Simulation summary

Formula  Space group  Case  Functional  CBM depth below vacuum [eV]  observed
BaZn(CO3)F2 (0001) surface  No. 176  top layer F, then Ba, from the bulk band edges  r2SCAN meta-GGA  0.3  -
Cu2In2Se3S (110) surface  No. 5  top layer S, then In, from the bulk band edges  r2SCAN meta-GGA  5.2  -
barium hexafluorogermanate (10-10) surface  No. 148  top layer F, then F and F, from the bulk band edges  HSE06 hybrid DFT  2.2  -
Ba2Cd(HPO4)2(H2PO4)2  P21/c  (011) surface, ending in BaHO2 over HO, from the bulk band edges  HSE06 hybrid DFT  1.1  -
Pb2NbO2(SeO3)2Cl (10-2) surface  No. 4  top layer O (out of OSe), then Se (out of OSe) and O, from the bulk band edges  r2SCAN meta-GGA  4.2  -
Zn3GaAlSe6 (11-20) surface  No. 146  top layer Zn2Se2 (out of Zn2Se3), then GaAlSe3, from the bulk band edges  HSE06 hybrid DFT  3.8  -
2H-AgGaO2  P63/mmc  (21-30) surface, ending in AgO2 over 2 Ga, from the bulk band edges  r2SCAN meta-GGA  4.3  -
Sr2Cr3O8 (011) surface  No. 2  top layer O, then O and SrCr, from the bulk band edges  r2SCAN+U  4.0  -
monoclinic yttrium oxide (010) surface  -  top layer Y2O3, then Y2O3, from the bulk band edges  r2SCAN meta-GGA  0.4  Y2O3 (Ia-3): electron affinity 1.84 eV
Ba2InSn (001) surface  No. 11  top layer Ba, then Sn, from the bulk band edges  r2SCAN meta-GGA  1.7  -
BaMgBiF  P4/nmm  (101) surface, ending in Ba over MgF, from the bulk band edges  HSE06 hybrid DFT  1.5  -
NaNb6O15F (010) surface  No. 38  top layer Nb2O3, then O, from the bulk band edges  r2SCAN meta-GGA  5.9  -
VB2O4 (100) surface  No. 15  top layer B, then O, from the bulk band edges  r2SCAN+U  1.1  -
InV2O6 (010) surface  No. 2  top layer O, then V, from the bulk band edges  r2SCAN+U  4.6  -
AgCuInGaTe4  I-4  (001) surface, ending in half a plane of CuIn over 2 Te, from the bulk band edges  r2SCAN+rVV10  4.2  -
Ca4BiSbO (101) surface  No. 107  top layer CaO, then Ca, from the bulk band edges  r2SCAN+rVV10  1.3  -